Simulation summary

Crystal, Symmetry, System, Theory, Remark, Result
B-O bond-breaking reaction of water with the borosilicate glass model B(OH)2-OSi(OH)3 in aqueous solution (aided by NH3), -, "microsolvated by 3 extra waters, 1 mol/L etchant, associative route", ωB97M-V/C-PCM//B3LYP-D4, this method missed its lab check, Gibbs energy change ΔG for forming the prereaction complex from the separated reactants at 25 °C 13.1 kJ mol⁻¹; free energy of TS1 (B–O formation with H transfer) relative to the isolated reactants at 25 °C 39.3 kJ mol⁻¹; ΔG of the adduct intermediate with respect to the separate reactants at 25 °C 5.8 kJ mol⁻¹; ΔG‡(TS2) with respect to the separated reactants for B–O bond scission at 25 °C 46.5 kJ mol⁻¹; free energy of the product complex with respect to the isolated reactants at 25 °C 21.3 kJ mol⁻¹
amorphous InGaO_x (In/Ga = 2/1), -, "In atom (neighbours O at 2.05, 2.08, 2.15, 2.17 and 2.25 Å; nearest metal Ga at 3.01 Å; 2.56 Å from the defect) at interstitial H (charge +1; as a hydroxyl; nearest metals In at 2.5 Å, In at 2.6 Å, Ga at 2.6 Å, In at 2.6 Å and In at 2.7 Å)", HSE06 ΔSCF on r2SCAN geometries, "not checked against measurements; a learned potential made the glass; without the cell's charged background, about 0.2 eV higher per unit of positive charge", "In 3d chemical shift in binding energy, referenced to the average of all In sites in the defect-free film 0.36 eV"
amorphous In-Ga-Zn oxide (In:Ga:Zn = 10:1:1), -, "Ga atom (with a share of the trapped electrons; neighbours O at 1.84, 1.85 and 1.94 Å; nearest metal In at 2.81 Å; 2.66 Å from the defect) at interstitial H (charge -1; as a hydroxyl; nearest metals In at 2.6 Å, Ga at 2.7 Å, In at 2.7 Å, In at 2.7 Å and In at 2.8 Å)", r²SCAN, "a learned potential made the glass; it may ionize in a larger cell; metals trap two of the electrons, and in HSE06 such forms are almost never as stable as charge +1", s-electron gain inside the atomic sphere vs. the same atom with no defect 0.13
tetragonal Al2 Cu1, "I4/mcm, #140", "substitutional-interstitial Ti-C pair (Ti on the Al site), θ phase structure, 96-site supercell, 2.01 Å apart, sharing 2 host neighbours, C beside 2 Al and 2 Cu", r²SCAN, -, shortest C-Al interatomic distance 1.97 Å